crystal	symmetry	system	method	remark	result
InCl3 adsorbed on amorphous InGaZnO4 with 6.9 OH per nm²	-	coverage 0.86 per nm², intact	r2SCAN+rVV10	partly dissociated, with a bond stretched by over 18%; one small patch, and a learned potential made the glass; the surface is metastable, as it has a lower form; a bond of the surface opens	deformation energy of the surface 2.71 eV; deformation energy of the adsorbate 1.97 eV; interaction energy of the deformed adsorbate and surface -7.65 eV; nonlocal dispersion term of the adsorption energy -0.53 eV; zero-point energy change on adsorption 0.03 eV; highest harmonic wavenumber of the adsorbate 354 cm-1
cubic zinc telluride ZnTe	F-43m	1/2[1-10](111) slip, shuffle-set slip	HSE06 on r2SCAN geometries	not checked against measurements	unstable stacking fault energy (relaxed only along the normal) 746 mJ/m²
adlayer of ZrCp on Si-terminated ZrSi2(021) (axes c < a < b)	-	lateral cell area: 1.53 nm²	optB88-vdW//rev-vdW-DF2	not checked against measurements	mean formation energy per adsorbate (5.2 per nm², against Zr(s), CH4(g) and H2(g)) 4.06 eV
aqueous cleavage of the Si-O bond of SiF3-OSi(CH3)3 (a cluster model of a silylated oxide or low-k film) by water (helped by H3PO4)	-	3 added explicit waters, c(etchant) = 1 mol/L, along the associative path	ωB97M-V/SMD//B3LYP-D4	this method missed its lab check	Gibbs energy of the reactant complex relative to the separated reactants (25 °C) 30.1 kJ/mol; Gibbs energy of the first transition state relative to the separated reactants (Si-O forms, 25 °C) 47.2 kJ/mol; Gibbs energy of the first intermediate relative to the separated reactants (adduct, 25 °C) 25.7 kJ/mol; Gibbs energy of the second intermediate relative to the separated reactants (adduct, 25 °C) 24.9 kJ/mol; Gibbs energy of the third transition state relative to the separated reactants (H transfer, 25 °C) 47.2 kJ/mol; Gibbs energy of the third intermediate relative to the separated reactants (adduct, 25 °C) 43.0 kJ/mol
methylated amorphous SiO2 (a model of SiOCH), with 2.8 Si-CH3 and 1.4 OH per nm²	-	reaction O-H* + Ru(dmbd)(CO)3 → O-Ru(CO)3(dmbd·H)* (Ru(dmbd)(CO)3 = tricarbonyl(2,3-dimethylbutadiene)ruthenium) at a full inhibitor layer of acetic acid (bound by AcOH + OH* → C2H3O2* + H2O; 0.7 per nm²), 1.45 nm² cell	ωB97M-V//r2SCAN+rVV10	not checked against measurements; an unconfirmed saddle; one patch of a glass that a learned potential made; the slab may have a lower form	transition-state energy (relative to the separated reactants) 1.72 eV; activation barrier (from the adsorbed state) 2.39 eV; shift of the transition-state energy by the inhibitor (inhibited less uninhibited surface, each at its best site) 1.22 eV
ScAl7N8	Cm	interstitial C, an ordered alloy	hybrid DFT (HSE06)	a lower state may be missing; this method missed its lab check on levels	emission width at 300 K (hole capture at charge 0) 0.82 eV
shorted MIM capacitor with a wurtzite AlN(0001) layer and LaNiO3(001) electrodes (NiO2 termination)	-	8 cation planes thick, cubic perovskite LaNiO3 strained to fit the film, single domain	RPBE on r2SCAN+rVV10 geometries	not checked against measurements; an electrode reconstructed; an interface reacted; sensitive to spin	out-of-plane electric field in the film (negative if it opposes the polarization) 0.9 MV/cm
disordered RuO2 layer on Ru(0001), with 3.8 OH per nm² (a model of ruthenium's native oxide)	-	reaction Ru(tmm)(CO)3 → C7H5O3Ru* + H* (by C-H scission; Ru(tmm)(CO)3 = tricarbonyl(trimethylenemethane)ruthenium), 1.57 nm² cell	optB88-vdW//r2SCAN+rVV10	r2SCAN+rVV10 missed its lab check on barriers; includes a change of the surface's moments; its electronic state is in doubt; one patch of a glass that a learned potential made; the adsorbed molecule has a nearly broken bond	activation barrier (from the adsorbed state) 1.26 eV
(011) head-to-tail 90° domain wall in ferroelectric orthorhombic Hf0.5Zr0.5O2 (Pca21)	-	a twin that exchanges b and c, by the operation (-a,c,b), cations ordered in planes that alternate along a	r2SCAN+rVV10	not checked against measurements	calculated band gap (of a single domain, on the supercell's k-mesh) 4.59 eV; calculated band gap (with the walls, on the supercell's k-mesh) 4.19 eV; valence band edge relative to a single domain's 0.09 eV; conduction band edge relative to a single domain's -0.31 eV; size of the potential step across the wall 0.35 eV
180° DW on (100) in o-ZrO2 (Pca21)	-	same tetragonal pattern in both domains, no polar-layer offset, 0% strain along a and -3% along b, both perpendicular to the polarization	r2SCAN+rVV10	-	mean bond length of Zr (inside a domain) 2.149 Å; mean bond length of Zr (at the wall) 2.143 Å; mean bond length of Zr (at the moving wall's transition state) 2.151 Å
wurtzite Ga0.75Sc0.25N with Lu on 2.08% of the cation sites	-	stress-free, one quasi-random Ga35Sc12LuN48 cell	hybrid DFT (HSE06)	not checked against measurements	electromechanical coupling kt² 7.3 %
gaseous Ru(CO)3(py)	-	name: tricarbonyl(pyridine)ruthenium	ωB97M-V//ωB97X-D3(BJ)	-	change in the cation's energy on relaxing from the neutral's geometry -1.03 eV; change in the anion's energy on relaxing from the neutral's geometry -0.26 eV